DFT results

Compound, System, Theory, Remark, Result
(-111) face of bare monoclinic ZrO2, "ordered monolayer of the thiol C8H18S (R-SH → RS* + H*, R = octyl, H* on a surface anion), 4.51 molecules per nm², 2 per cell", optB88-vdW on rev-vdW-DF2 geometries, "this kind of calculation missed its lab check; such changes were mostly too negative; protons moved, so the layer isn't quite the equation's product", coating-induced vacuum level shift without band bending -0.56 eV
α-cristobalite SiO2(101) (4.9 single silanols/nm²), "ordered monolayer of the silanetriol C2H8O3Si (O-H* + R-Si(OH)3 → O-Si(OH)2R* + H2O, R = ethyl), 2.45 molecules per nm², 1 per cell", r²SCAN+rVV10 on rev-vdW-DF2 geometries, this kind of calculation missed its lab check; such changes were mostly too negative; the silanes aren't cross-linked, coating-induced vacuum level shift without band bending 0.02 eV
bare TiN(100), "ordered monolayer of the thiol C11H24OS (R-SH → RS* + ½ H2, R = 11-hydroxyundecyl), 3.2 molecules per nm², 2 per cell", BEEF-vdW on rev-vdW-DF2 geometries, this kind of calculation missed its lab check; such changes were mostly too negative, work function change upon coating 1.12 eV
bare Mo(110), "ordered monolayer of the thiol C2H6S (R-SH → RS* + ½ H2, R = ethyl), 3.58 molecules per nm², 1 per cell", optB88-vdW on rev-vdW-DF2 geometries, this kind of calculation missed its lab check; such changes were mostly too negative; noisy by about 0.05 eV, work function change upon coating -1.68 eV
unmodified silver (111), "ordered monolayer of the phosphonic acid C8H19O3P (R-PO(OH)2 → RPO3H* + ½ H2, R = octyl), 3.47 molecules per nm², 1 per cell", r²SCAN+rVV10 on rev-vdW-DF2 geometries, this kind of calculation missed its lab check; such changes were mostly too negative, work function change upon coating -0.57 eV
unmodified copper (100), "ordered monolayer of the thiol C11H24OS (R-SH → RS* + ½ H2, R = 11-hydroxyundecyl), 3.94 molecules per nm², 1 per cell", r²SCAN+rVV10 on rev-vdW-DF2 geometries, this kind of calculation missed its lab check; without the metal adatoms that real thiolates bind; such changes were mostly too negative, work function change upon coating -1.61 eV
(001) face of bare monoclinic HfO2, "ordered monolayer of the carboxylic acid C9H18O2 (R-COOH → RCOO* + H*, R = octyl, H* on a surface anion), 2.53 molecules per nm², 2 per cell", optB88-vdW on rev-vdW-DF2 geometries, this kind of calculation missed its lab check; such changes were mostly too negative; includes a rearrangement of the surface, coating-induced vacuum level shift without band bending -1.62 eV
(001) face of bare monoclinic WO3, "ordered monolayer of the amine C18H39N (R-NH2 → RNH2*, R = octadecyl), 1.84 molecules per nm², 1 per cell", rev-vdW-DF2, this kind of calculation missed its lab check; such changes were mostly too negative, coating-induced vacuum level shift without band bending -1.29 eV
clean (0001) facet of α-phase Al2O3, "ordered monolayer of the phosphonic acid C11H25O4P (R-PO(OH)2 → RPO3H* + H*, R = 11-hydroxyundecyl, H* on a surface anion), 2.56 molecules per nm², 1 per cell", r²SCAN+rVV10 on rev-vdW-DF2 geometries, "this kind of calculation missed its lab check; such changes were mostly too negative; protons moved, so the layer isn't quite the equation's product; includes a rearrangement of the surface", coating-induced vacuum level shift without band bending -0.71 eV
bare Au(111), "ordered monolayer of the carboxylic acid C5H10O2 (R-COOH → RCOO* + ½ H2, R = butyl), 3.92 molecules per nm², 2 per cell", rev-vdW-DF2, this kind of calculation missed its lab check; such changes were mostly too negative; without the herringbone reconstruction, work function change upon coating -0.71 eV
unmodified tungsten (110), "ordered monolayer of the amine C6H7N (R-NH2 → RNH2*, R = phenyl), 4.72 molecules per nm², 2 per cell", r²SCAN+rVV10 on rev-vdW-DF2 geometries, this kind of calculation missed its lab check; such changes were mostly too negative, work function change upon coating -2.64 eV
unfunctionalized Cu2O(111), "ordered monolayer of the phosphonic acid C6H2F5O3P (R-PO(OH)2 → RPO3H* + H*, R = pentafluorophenyl, H* on a surface anion), 3.23 molecules per nm², 2 per cell", rev-vdW-DF2, this kind of calculation missed its lab check; such changes were mostly too negative; a non-stoichiometric surface may be more stable; includes a rearrangement of the surface, coating-induced vacuum level shift without band bending 0.56 eV
"(100)-oriented germanium (2x1 reconstruction, each dimer atom passivated by one hydrogen atom)", "ordered monolayer of the alkene C13H26 (Ge-H* + R-CH=CH2 → Ge-CH2CH2R*, R = undecyl), 3.13 molecules per nm², 1 per cell", rev-vdW-DF2, this kind of calculation missed its lab check; such changes were mostly too negative, coating-induced vacuum level shift without band bending -0.59 eV
unmodified ruthenium (0001), "ordered monolayer of the alcohol C12H26O (R-OH → RO* + ½ H2, R = dodecyl), 4.54 molecules per nm², 2 per cell", optB88-vdW on rev-vdW-DF2 geometries, this kind of calculation missed its lab check; such changes were mostly too negative; noisy by about 0.05 eV, work function change upon coating -2.03 eV
unmodified tantalum (110), "ordered monolayer of the thiol C4H10S (R-SH → RS* + ½ H2, R = butyl), 3.72 molecules per nm², 2 per cell", BEEF-vdW on rev-vdW-DF2 geometries, this kind of calculation missed its lab check; such changes were mostly too negative, work function change upon coating -2.08 eV
bare wurtzite ZnO(10-10), "ordered monolayer of the thiol C8H18S (R-SH → RS* + H*, R = octyl, H* on a surface anion), 4.47 molecules per nm², 3 per cell", r²SCAN+rVV10 on rev-vdW-DF2 geometries, this kind of calculation missed its lab check; such changes were mostly too negative, coating-induced vacuum level shift without band bending -0.60 eV